DFT results

According to r2SCAN-D4//ωB97X-D3(BJ), the gas-phase dissociation SnH2Me2 → SnH2Me + CH3 (remark: not checked against measurements) has a BDE at 0 K of 2.68 eV.
At the ωB97M-V//ωB97X-D3(BJ) level, the gas-phase dissociation WHCl2 → WHCl + Cl (remark: not checked against measurements) shows a BDE at 0 K of 4.53 eV.
According to ωB97M-V//ωB97X-D3(BJ), the gas-phase dissociation Ga(NEtMe)2 → Ga(NEtMe) + NEtMe (remark: not checked against measurements) has a BDE at 0 K of 0.94 eV.
According to B2GP-PLYP-D3(BJ)//ωB97X-D3(BJ), the gas-phase dissociation AlCl(NHtBu) → AlCl + NHtBu (remark: not checked against measurements) has a BDE at 0 K of 2.28 eV.
According to PBE0-D3(BJ)//ωB97X-D3(BJ), the gas-phase dissociation InH2(OEt) → InH(OEt) + H (remark: not checked against measurements) has a BDE at 0 K of 2.80 eV.
At the PBE0-D3(BJ)//ωB97X-D3(BJ) level, the gas-phase dissociation SnH2Me → SnH2 + CH3 (remark: not checked against measurements) shows a BDE at 0 K of 1.76 eV.
At the r2SCAN-D4//ωB97X-D3(BJ) level, the gas-phase dissociation HCNH → HNC + H (parent molecule: iminomethyl radical) (remark: not checked against measurements) shows a BDE at 0 K of 1.63 eV.
At the ωB97M-V//ωB97X-D3(BJ) level, the Sr + OH dissociation channel of the isolated Sr(OH) molecule (remark: not checked against measurements) shows a BDE at 0 K of 3.93 eV.
According to r2SCAN-D4//ωB97X-D3(BJ), the gas-phase dissociation Fe(CO)3(SMe2) → Fe(CO)2(SMe2) + CO (remark: not checked against measurements; a ground state's spin is unsure) has a BDE at 0 K of 1.80 eV.
At the CCSD(T)//ωB97X-D3(BJ) level, the gas-phase dissociation GeFBr2 → GeFBr + Br (remark: not checked against measurements) shows a BDE at 0 K of 1.26 eV.
At the r2SCAN-D4//ωB97X-D3(BJ) level, the gas-phase dissociation SbCl2 → SbCl + Cl (remark: not checked against measurements) shows a BDE at 0 K of 3.27 eV.
At the PBE0-D3(BJ)//ωB97X-D3(BJ) level, the gas-phase dissociation GeMe3(OiPr) → GeMe2(OiPr) + CH3 (remark: not checked against measurements) shows a BDE at 0 K of 3.30 eV.
According to B2GP-PLYP-D3(BJ)//ωB97X-D3(BJ), the gas-phase dissociation Mo(NtBu)F2 → Mo(NtBu)F + F (remark: not checked against measurements) has a BDE at 0 K of 5.32 eV.
At the B2GP-PLYP-D3(BJ)//ωB97X-D3(BJ) level, the reaction HfHF(g) → HfF(g) + H(g) (remark: not checked against measurements) shows a BDE at 0 K of 2.55 eV.
According to PBE0-D3(BJ)//ωB97X-D3(BJ), the gas-phase dissociation SiMe2(OSiH3) → SiMe2 + SiH3O (remark: not checked against measurements) has a BDE at 0 K of 4.57 eV.
At the r2SCAN-D4//ωB97X-D3(BJ) level, the gas-phase dissociation Me2O → CH2OMe + H (parent molecule: dimethyl ether) (remark: not checked against measurements) shows a BDE at 0 K of 3.86 eV.